First-principles data

## C3H6O (#14), external pressure of 6 GPa
HSE06+D3(BJ) results
remark: doubtful
directional harmonic mean hole mass ⟨1/mh*⟩⁻¹: 3.635 m0

## C2N2S3 (Pnma), at 4 GPa
rVV10 results
directional harmonic mean hole mass ⟨1/mh*⟩⁻¹: 1.977 m0

## Al3In2N5 (#71)
DFT-LDA results
remark: doubtful
directional harmonic mean hole mass ⟨1/mh*⟩⁻¹: 0.584 m0

## Cu2AlInO4 (#166)
optB88-vdW results
remark: doubtful
directional harmonic mean hole mass ⟨1/mh*⟩⁻¹: 1.366 m0

## NaLiMgZrSe4 (#10), -1.5% uniaxial deformation along [100]
AK13 results
directional harmonic mean hole mass ⟨1/mh*⟩⁻¹: 0.615 m0

## C6H4BCl3N2Se (#12), external pressure of 1.5 GPa
TASK results
remark: doubtful
directional harmonic mean hole mass ⟨1/mh*⟩⁻¹: 2.211 m0

## HfRe2S3Se2Te (#8)
LAK results
directional harmonic mean hole mass ⟨1/mh*⟩⁻¹: 1.508 m0

## C7H6As2 (#4)
rVV10 results
remark: doubtful
directional harmonic mean hole mass ⟨1/mh*⟩⁻¹: 5.955 m0